Computed values

SnCo2(021) slab in Cmcm / r2SCAN / surface energy 0.86 J/m2
Th2LaSi6(116) slab in I4_1/amd / r2SCAN / surface energy 0.84 J/m2
CNS2F5 in P-1, (021) surface / r2SCAN+rVV10 / surface energy 0.11 J/m2
AlGa3Sb4(110) slab in P-43m / r2SCAN+rVV10 / surface energy 0.71 J/m2
Zn4Ni4Sr3(211) slab in I-43m, non-spin-polarized / r2SCAN / surface energy 0.97 J/m2
CoZnGa in Pmmm, (010) surface / r2SCAN / surface energy 1.83 J/m2
Au2PdNd2(11-3) slab in C2/m / r2SCAN / surface energy 0.95 J/m2
lead scandium antimonate (Pb2ScSbO6) in Imm2, (211) slab / r2SCAN / surface energy 1.10 J/m2
cubic double perovskite BiNaRb2F6(111) slab / r2SCAN / surface energy 0.39 J/m2
Re2Sc2B2C(11-2) slab in C2/m / r2SCAN / surface energy 2.47 J/m2
InBiTe(001) slab in Pnma / r2SCAN+rVV10 / surface energy 0.40 J/m2
Pb2Na13(100) slab in P-1 / r2SCAN / surface energy 0.29 J/m2
SnZn2Ti(001) slab in P4/mmm / r2SCAN / surface energy 1.16 J/m2
Ga2Ti6N(100) slab in P4/mmm / r2SCAN / surface energy 1.81 J/m2
BaNaPS4(001) slab in P2_1/m / r2SCAN+rVV10 / surface energy 0.27 J/m2
TaGe(001) slab in Pnma / r2SCAN / surface energy 1.13 J/m2
GaVMn2(110) slab in Fm-3m / r2SCAN / surface energy 1.70 J/m2
ferroelectric lithium niobate(11-20) slab in R3c / r2SCAN / surface energy 1.19 J/m2
Hf3Co4Ge2Si2 in Immm, (121) surface / r2SCAN / surface energy 1.86 J/m2
Zn2GeSiP4(100) slab in I-4 / r2SCAN / surface energy 1.05 J/m2
Mn3W2Si(20-23) slab in P6_3/mmc / r2SCAN / surface energy 2.92 J/m2
MnPt4 in Cmmm, (131) surface / r2SCAN / surface energy 1.93 J/m2
SiClF3 in P21, (11-1) surface / r2SCAN+rVV10 / surface energy 0.11 J/m2
Mn3Ni5 in Cmmm, (001) surface / r2SCAN+rVV10 / surface energy 2.68 J/m2
Nb3N2(001) slab in Immm / r2SCAN / surface energy 2.01 J/m2
Ni2Co2MgY(110) slab in Imm2 / r2SCAN / surface energy 1.79 J/m2
Ga6Mn2Zr3(100) slab in Pmmn / r2SCAN / surface energy 1.65 J/m2
Ru7Co(20-21) slab in P-6m2 / r2SCAN / surface energy 2.98 J/m2
Ti3GaN2(10-11) slab in P6_3/mmc / r2SCAN / surface energy 1.89 J/m2
Ga4Ti2Sc(112) slab in I4/mmm / r2SCAN / surface energy 1.47 J/m2
ZnAg2GeTe4(213) slab in I-4 / r2SCAN (remark: may be polar) / surface energy 0.37 J/m2
cubic perovskite strontium cobaltite(210) slab / r2SCAN / surface energy 0.98 J/m2